DFT results

crystal	system	method	remark	result
reaction Ni(Me-amd)2(g) + 2 AlH(CH3)2(g) → Ni(s) + 2 Al(Me-amd)(CH3)2(g) + H2(g)	Me-amd: N,N'-dimethylacetamidinate	rev-vdW-DF2	this method missed its lab check, putting depositions too far uphill	reaction energy without zero-point or thermal corrections -4.84 eV; ΔG at 200 °C with each gas at 1 bar -4.53 eV; ΔG at 300 °C with each gas at 1 bar -4.49 eV; ΔG at 400 °C with each gas at 1 bar -4.45 eV
the gas-phase abstraction WCl6 + H → WCl5 + HCl	-	PW6B95-D3(BJ)//ωB97X-D3(BJ)	the same calculation in ωB97M-V missed its lab check on transition metals' reaction enthalpies; strong spin-orbit coupling is left out	heat of reaction ΔH at 298 K -208.0 kJ mol⁻¹
amorphous indium-zinc oxide (2:1 In:Zn)	O atom (of those within 4 Å) whose 1s level changes most at an O vacancy (charge 0)	DFT-r2SCAN	such values missed their lab check; a learned potential made the glass; some sites may ionize in a larger cell	mean magnitude of the ¹⁷O quadrupolar coupling constant C_Q over 5 sites 3.70 MHz; lowest absolute value of C_Q(¹⁷O) across 5 sites 1.51 MHz; ¹⁷O NMR quadrupolar coupling magnitude abs(C_Q), highest of 5 sites 5.68 MHz; standard deviation (1σ) of the magnitude of the ¹⁷O quadrupolar coupling constant C_Q over 5 sites 1.78 MHz
pseudomorphic Rh/Mo(100)	-	RPBE	the same calculation in r2SCAN+rVV10 missed its lab check on wetting; a stack has a lower form in a 2×2 cell	energy per atom to add ML 2, referenced to strain-free bulk metal 0.35 eV; energy per atom to add ML 3, referenced to strain-free bulk metal 0.30 eV